{"formula": "Ba4N4ClF", "sg": "C2, monoclinic", "xc": "PET-MAD-S 1.6 (machine-learned potential)", "transverse speed of sound in a polycrystal [km/s]": 2.091, "elastic Debye temperature [K]": 244.5}
{"formula": "Ba3NiRu2Ir3Sb4As2", "sg": "C2", "xc": "PET-OMat-S (machine-learned potential)", "transverse speed of sound in a polycrystal [km/s]": 1.677, "elastic Debye temperature [K]": 193.8}
{"formula": "Be2SnSiSb3As", "sg": "P1", "xc": "r2SCAN meta-GGA", "transverse speed of sound in a polycrystal [km/s]": 2.861, "elastic Debye temperature [K]": 322.8}
{"formula": "Al3GaSe6", "sg": "Cm", "xc": "PET-MAD-S 1.6 (machine-learned potential)", "transverse speed of sound in a polycrystal [km/s]": 2.212, "elastic Debye temperature [K]": 240.8}
{"formula": "Ti2NiPd3Si2Ge2", "sg": "C2", "xc": "PET-OMat-S (machine-learned potential)", "transverse speed of sound in a polycrystal [km/s]": 2.084, "elastic Debye temperature [K]": 281.9}
{"formula": "Zr2TeSe", "sg": "Pmc21", "xc": "r2SCAN meta-GGA", "transverse speed of sound in a polycrystal [km/s]": 2.631, "elastic Debye temperature [K]": 307.1}
{"formula": "Cu2SnTeS2", "sg": "Cc, monoclinic", "xc": "SevenNet-0 (machine-learned potential)", "transverse speed of sound in a polycrystal [km/s]": 1.564, "elastic Debye temperature [K]": 184.4}
{"formula": "Y2CoRh3B4C2", "sg": "C222, orthorhombic", "xc": "SevenNet-0 (machine-learned potential)", "transverse speed of sound in a polycrystal [km/s]": 2.244, "elastic Debye temperature [K]": 330.4}